Simulation summary

[DFT (PBEsol)] Ce3LuTe2SeS (Pm, no. 6): energy of formation = -1.58 eV per atom
[DFT-LDA] CaFe2Si2 (I4/mmm, no. 139), ε = -3% along [001], all other strain components zero: density of states within about 0.2 eV of the Fermi level = 0.773 states/eV per atom, largest spin moment on one atom = 0.000 μB
[HISS] La4Bi3Te (P2/c, no. 13), +1% equibiaxial strain in (100): calculated band gap = 0.00 eV
[MS-B86bl] Pd6NiBi (P4/mmm), +2% uniaxial strain along [001]: net moment = 0.28 μB per atom
[HSE06 hybrid DFT] MnS2 (P63mc), -2.4% biaxial strain in the (0001) plane: net moment = 1.00 μB per atom
[DFT-LDA] SrCoCuZn (R3m, no. 160), lattice parameters set to SrPdCuZn values: net moment = 0.13 μB per atom
[HSE06 hybrid DFT] WAl4 (I4/m, no. 87): calculated band gap = 0.00 eV
[DFT (PBEsol)] YCo2Sb2 (I4/mmm, no. 139): density of states within about 0.2 eV of the Fermi level = 0.545 states/eV per atom, spin polarisation near the Fermi level = -19.51 %, largest spin moment on one atom = 0.728 μB, magnetocrystalline anisotropy (positive for an easy axis) = 0.076 meV/atom, magnetocrystalline anisotropy per volume (positive for an easy axis) = 0.646 MJ/m³, orbital moment of the most magnetic element = 0.060 μB
[MACE-MPA-0 (machine-learned potential)] ordered Ti0.5Zr1.5Si0.5Ge0.5 (P-6m2, no. 187): energy of formation = -0.54 eV per atom
[DFT (PBEsol)] PbSbSe2I (C2/m, no. 12): mean electron mass = 0.23 electron masses
[GLLB-SC] 2H-ScCuO2, ε = +1.5% along [0001], all other strain components zero (remark: doubtful): hole mass (harmonic mean over directions) = 5.574 m_e
[PBE0] TiSn2PtSe8 (P2/m): calculated band gap = 1.29 eV